{"compound": "MgAg₂SiSe₄", "space_group": "#31", "method": "HSEsol", "computed bandgap energy [eV]": 1.86}
{"compound": "GeTe₂", "space_group": "#14", "system": "P = 3 GPa", "method": "r2SCAN+D3(BJ)", "computed bandgap energy [eV]": 0.00, "experimental value": "GeTe2 (phase not stated): optical gap = 0.82 eV (film, annealed at 100 °C, partly crystallised, Tauc plot)"}
{"compound": "Y₂GaAlC", "space_group": "#123", "method": "DFT-HSE06", "computed bandgap energy [eV]": 0.00}
{"compound": "InGa₂P₂Sb", "space_group": "#8", "method": "DD-r2SCANH", "computed bandgap energy [eV]": 1.18}
{"compound": "PbSi₅C₆", "space_group": "#25", "method": "HISS", "computed bandgap energy [eV]": 1.93}
{"compound": "YAgOS", "space_group": "R-3m", "method": "mBJ", "computed bandgap energy [eV]": 2.15}
{"compound": "ScCl₂Br", "space_group": "#12", "method": "DFT (LDA)", "computed bandgap energy [eV]": 2.95}
{"compound": "BeCu₂SnSeS₃", "space_group": "#1", "method": "DD-RSH-CAM", "computed bandgap energy [eV]": 2.08}
{"compound": "LaYO₃", "space_group": "#164", "system": "P = 2.5 GPa", "method": "DFT-HSE06", "computed bandgap energy [eV]": 5.51}
{"compound": "Ba₄Cu", "space_group": "#221", "method": "WC", "computed bandgap energy [eV]": 0.00}
{"compound": "Rb₄AuI₂Cl", "space_group": "#10", "method": "HISS", "computed bandgap energy [eV]": 3.97}
{"compound": "CdMg2Te3", "space_group": "Imm2", "method": "DFT-HSE06", "computed bandgap energy [eV]": 2.72}